Crystal	Symmetry	Functional	Result
Ag6Zn3Al	P21/m	DFT (r2SCAN)	mean Bader atomic volume of silver 18.2 Å³; mean Bader atomic volume of zinc 13.5 Å³; mean Bader atomic volume of aluminum 10.7 Å³
Ca2Au2InAl3	Cm, monoclinic	DFT (r2SCAN)	mean Bader atomic volume of calcium 13.9 Å³; mean Bader atomic volume of gold 34.2 Å³; mean Bader atomic volume of indium 25.9 Å³; mean Bader atomic volume of aluminum 15.0 Å³
Mo2O2(PO4)(P2O7)	P-1, triclinic	r2SCAN+U	mean Bader atomic volume of molybdenum 9.2 Å³; mean Bader atomic volume of phosphorus 2.8 Å³; mean Bader atomic volume of oxygen 16.0 Å³
TaRuPt2	P4/mmm, tetragonal	DFT (r2SCAN)	mean Bader atomic volume of tantalum 11.9 Å³; mean Bader atomic volume of ruthenium 14.7 Å³; mean Bader atomic volume of platinum 16.9 Å³
NaTa(AsO4)2	C2/m, monoclinic	DFT (r2SCAN)	mean Bader atomic volume of sodium 9.3 Å³; mean Bader atomic volume of tantalum 8.9 Å³; mean Bader atomic volume of arsenic 8.1 Å³; mean Bader atomic volume of oxygen 16.5 Å³
Hf2N	I41/amd, tetragonal	DFT (r2SCAN)	mean Bader atomic volume of hafnium 17.3 Å³; mean Bader atomic volume of nitrogen 12.0 Å³
KAsP2O8	P-3, trigonal	DFT (r2SCAN)	mean Bader atomic volume of potassium 21.2 Å³; mean Bader atomic volume of arsenic 5.5 Å³; mean Bader atomic volume of phosphorus 2.8 Å³; mean Bader atomic volume of oxygen 15.0 Å³
Rb2Cd2InCl7	I4/mmm	r2SCAN+rVV10	mean Bader atomic volume of rubidium 29.1 Å³; mean Bader atomic volume of cadmium 15.0 Å³; mean Bader atomic volume of indium 32.1 Å³; mean Bader atomic volume of chlorine 31.6 Å³